r²SCAN gives an O atom (bonded to 3 In; 2.72 Å from the defect) at interstitial H (charge -1; as a hydroxyl; nearest metals Zn at 2.4 Å, In at 2.7 Å, In at 2.8 Å, In at 2.8 Å and Ga at 3.4 Å) in amorphous In-Ga-Zn-O (In:Ga:Zn = 4:2:3) (remark: not checked against measurements; a learned potential made the glass; it may ionize in a larger cell; metals trap two of the electrons, and in HSE06 such forms are almost never as stable as charge +1; includes a lasting rearrangement of the glass; without the cell's charged background, about 0.2 eV higher per unit of positive charge; with the core hole its sign may differ) an initial-state contribution to the O 1s binding energy shift from the average over O atoms in the defect-free film of -0.02 eV and a change in the atom's initial-state O 1s binding energy on introducing the defect of 0.03 eV. r²SCAN gives an O atom (bonded to 1 In and 2 Ga; 3.97 Å from the defect) at interstitial H (charge +1; as a hydroxyl; nearest metals Ga at 2.4 Å, Ga at 2.6 Å, Ga at 2.9 Å, Ga at 2.9 Å and In at 3.1 Å) in amorphous In-Ga oxide (In:Ga = 1:5) (remark: not checked against measurements; a learned potential made the glass; includes a lasting rearrangement of the glass; without the cell's charged background, about 0.2 eV higher per unit of positive charge; with the core hole its sign may differ) an initial-state contribution to the O 1s binding energy shift from the average over O atoms in the defect-free film of -0.27 eV and a change in the atom's initial-state O 1s binding energy on introducing the defect of 0.26 eV. r²SCAN predicts that an O atom (bonded to 3 In and 1 Ga; 3.72 Å from the defect) at an O vacancy holding one H (charge -1; as H on metal; the missing O was bonded to 2 In and 2 Ga; nearest metals Ga at 2.3 Å, In at 2.3 Å, Ga at 2.5 Å, In at 2.7 Å and Ga at 2.8 Å) in amorphous In-Ga oxide (In:Ga = 1:1) (remark: not checked against measurements; a learned potential made the glass; it may ionize in a larger cell; metals trap two of the electrons, and in HSE06 such forms are almost never as stable as charge +1; without the cell's charged background, about 0.2 eV higher per unit of positive charge; with the core hole its sign may differ) has an initial-state contribution to the O 1s binding energy shift from the average over O atoms in the defect-free film of -0.12 eV and a change in the atom's initial-state O 1s binding energy on introducing the defect of 0.00 eV. r²SCAN gives an O atom (bonded to 3 Ga; 2.84 Å from the defect) at an O vacancy (charge 0; the missing O was bonded to 3 Ga; nearest metals Ga at 1.4 Å, Ga at 1.5 Å, Ga at 2.3 Å, Ga at 3.3 Å and Ga at 3.3 Å) in amorphous Ga2O3 (a-Ga2O3) (remark: not checked against measurements; a learned potential made the glass; with the core hole its sign may differ) an initial-state contribution to the O 1s binding energy shift from the average over O atoms in the defect-free film of -0.14 eV and a change in the atom's initial-state O 1s binding energy on introducing the defect of -0.25 eV.